C incorporated on the N sublattice (CN) in ZrScN (P3m1, trigonal) (substitution level 1/9) was studied in HSE06, where its energy of substitution equals 1.94 eV.

Co incorporated on the Li sublattice (CoLi) in LiK2Sb (Cmcm, orthorhombic) (substitution level 1/8) was studied in LDA (remark: doubtful: it includes the strain energy of another functional's geometry), where its energy of substitution equals 2.73 eV.

Within PET-OMat-S (machine-learned potential), Si incorporated on the Sb sublattice (Si_Sb) in V5TiSb2 (P-4m2, tetragonal) (substitution level 1/8) is found to have an energy of substitution of -0.77 eV.

Ni incorporated on the Pt sublattice (NiPt) (next to 2 Ag and 10 Pt) in Ag3Pt13 (P-6m2, hexagonal) (substitution level 1/26) was studied in r2SCAN (remark: doubtful), where its energy of substitution equals -0.03 eV.

Within PBEsol, Li incorporated on the Au sublattice (LiAu) in AuZr (P4/mmm, tetragonal) (substitution level 1/16) is found to have an energy of substitution of 1.25 eV.

Pb incorporated on the In sublattice (PbIn) (next to 4 As) in Al5In2P2As5 (Cm, monoclinic) (substitution level 1/6) was studied in HSE06 (remark: doubtful: it includes the strain energy of another functional's geometry), where its energy of substitution equals 1.84 eV.

Within HSE06, Ga incorporated on the Ge sublattice (GaGe) (site 1 of 3) in ordered Ge1.5Si1.5C2 (Imm2, orthorhombic) (substitution level 1/15) is found to have an energy of substitution of -0.98 eV.

I substituting for S in CuHfNS (R-3m) (1 in 8) was studied in optPBE-vdW, where its energy of substitution equals 1.84 eV.

Sn incorporated on the Ga sublattice (SnGa) in ordered Sc3In0.5Ga0.5 (P4/mmm, tetragonal) (substitution level 1/4) was studied in r2SCAN, where its energy of substitution equals -0.41 eV.

Hf substituting for Nb in SrNbIr (P4/nmm) (1 in 8) was studied in PBEsol, where its energy of substitution equals -0.76 eV.

Zn incorporated on the Cu sublattice (ZnCu) in Cu4Nb4TaSi4 (I4/m, tetragonal) (substitution level 1/8) was studied in r2SCAN, where its energy of substitution equals 0.26 eV.

Within r2SCAN, Ge substituting for As (site 1 of 2) in Ga4As3Bi (C2) (1 in 18) (remark: doubtful) is found to have an energy of substitution of 0.89 eV.